Computed values

With r2SCAN, we obtain for amorphous Ni43Co40B17 (remark: a learned potential made the glass) a mass density ρm of 8.471 g/cc, an average CN of 12.0, an average bond length of 2.406 angstrom and a formation energy per atom of 0.0302 eV atom⁻¹.
With r²SCAN with HSE06's shift, we obtain for amorphous In2O3-Al2O3-SnO2 (37.4 mol% Al2O3 and 13.1 mol% SnO2, balance In2O3) (remark: a learned potential made the glass) a real part of the refractive index at 633 nm of 1.949.
Calculations on amorphous SiO2/Al2O3-doped SnO2 (12.5 mol% SiO2 and 4.2 mol% Al2O3) with r2SCAN (remark: a learned potential made the glass) yield a static relative permittivity of 13.8.
Calculations on amorphous Bi2O3-HfO2-TiO2-TeO2 (19.9 mol% HfO2, 10.5 mol% Bi2O3 and 5.5 mol% TiO2, balance TeO2) with r²SCAN+rVV10 (remark: a learned potential made the glass) yield a mass density ρm of 6.603 g/cc, a Young's modulus (Y) of 56.0 GPa, a mean number of nearest neighbours around a cation of 4.76, an average bond length of 2.078 angstrom and a formation energy per atom of -1.75 eV atom⁻¹.
With r²SCAN with HSE06's shift, we obtain for amorphous Sn0.63Zn0.26In0.11O1.685 (remark: a learned potential made the glass) a real part of the refractive index at 633 nm of 2.094.
Calculations on amorphous SiO2-SrO (40 mol% SrO, balance SiO2) with r2SCAN (remark: a learned potential made the glass) yield a static relative permittivity of 8.71.
Calculations on amorphous In0.58Sn0.42O1.71 with r²SCAN+rVV10 (remark: a learned potential made the glass) yield a mass density ρm of 6.770 g/cc, a Young's modulus (Y) of 116 GPa, a mean number of nearest neighbours around a cation of 5.77, an average bond length of 2.120 angstrom and a formation energy per atom of -1.77 eV atom⁻¹.
Calculations on amorphous In62Zn24Si14 oxide with r²SCAN+rVV10 (remark: a learned potential made the glass) yield a mass density ρm of 5.993 g/cc, a Young's modulus (Y) of 107 GPa, a mean number of nearest neighbours around a cation of 5.06, an average bond length of 2.069 angstrom and a formation energy per atom of -1.93 eV atom⁻¹.
With r²SCAN+rVV10, we obtain for amorphous Si0.59Al0.41O1.11N0.45 (remark: a learned potential made the glass) a mass density ρm of 2.861 g/cc, a Young's modulus (Y) of 144 GPa, a mean number of nearest neighbours around a cation of 4.18, an average bond length of 1.746 angstrom and a formation energy per atom of -2.44 eV atom⁻¹.
With r2SCAN, we obtain for amorphous Si0.27Ge0.12Te0.61O2 (remark: a learned potential made the glass) a static relative permittivity of 12.9.
With r²SCAN+rVV10, we obtain for amorphous Si51Ca49 oxide (remark: a learned potential made the glass) a mass density ρm of 2.828 g/cc, a Young's modulus (Y) of 71.7 GPa, a mean number of nearest neighbours around a cation of 5.01, an average bond length of 2.075 angstrom and a formation energy per atom of -3.21 eV atom⁻¹.
Calculations on amorphous ZnO-SiO2-WO3-SnO2 (17 mol% SiO2, 11 mol% WO3 and 6 mol% SnO2, balance ZnO) with r²SCAN+rVV10 (remark: a learned potential made the glass) yield a mass density ρm of 5.353 g/cc, a Young's modulus (Y) of 81.5 GPa, a mean number of nearest neighbours around a cation of 4.52, an average bond length of 1.927 angstrom and a formation energy per atom of -2.01 eV atom⁻¹.